First-principles data

## HfZrN2 in P-6m2, W substituting for Hf, 1 in 9
r2SCAN+D3(BJ) results
density of states within about 0.4 eV of the Fermi level: 0.267 states/eV per atom

## ScHfZr2Ti4 in Amm2
r2SCAN results
density of states within about 0.4 eV of the Fermi level: 1.016 states/eV per atom
energy of mixing from ScHfZr6 and ScHfTi6 in the Amm2 structure: 12.87 meV/atom

## BiSc₅Te₄ in Immm, no. 71
optB86b-vdW results
density of states within about 0.4 eV of the Fermi level: 0.764 states/eV per atom

## N₃Sc₄Zn in P6₃/mmc, no. 194, Y atom occupying a Sc lattice site (Y(Sc)) (6-fold site), with 12.5% yttrium
PBEsol results
density of states within about 0.4 eV of the Fermi level: 0.423 states/eV per atom

## As₃MgRh₆Si in P6̄m2, no. 187, neutral antisite Si on the As sublattice (Si(As)), periodic cell with 33 atoms
PBEsol results
density of states within about 0.4 eV of the Fermi level: 0.440 states/eV per atom

## Al₃Ti₂Zn in P6₃/mmc, no. 194, neutral Ti vacancy (V(Ti)), periodic cell with 36 atoms
HSE06 results
density of states within about 0.4 eV of the Fermi level: 0.379 states/eV per atom

## Ag₃Al₄InLa₂ in P4̄m2, no. 115, Li atom occupying an Ag lattice site (Li(Ag)) (5-fold site), site fraction 1/12
PBEsol results
density of states within about 0.4 eV of the Fermi level: 0.485 states/eV per atom

## CInZr₂ in R3̄m, no. 166
PBEsol results
density of states within about 0.4 eV of the Fermi level: 0.367 states/eV per atom

## Al₁₂Ga₃Zn in P4/mmm, no. 123, neutral Ga vacancy (V(Ga)) (site 2 of 2), periodic cell with 32 atoms
SOGGA results
density of states within about 0.4 eV of the Fermi level: 0.406 states/eV per atom

## CoSe₄V₂ in C2/m, no. 12
PBEsol results
remark: doubtful: the average over energy may be far from the value at the Fermi level itself, and can even change the other way
density of states within about 0.4 eV of the Fermi level: 0.751 states/eV per atom

## Al₃AsGa₃N₅ in P3m1, no. 156, neutral Al vacancy (V(Al)) (site 3 of 3), periodic cell with 48 atoms
r2SCAN+SOC results
density of states within about 0.4 eV of the Fermi level: 0.070 states/eV per atom

## Au₃In₃Ni₄ in P2/m, no. 10
optB88-vdW results
density of states within about 0.4 eV of the Fermi level: 0.610 states/eV per atom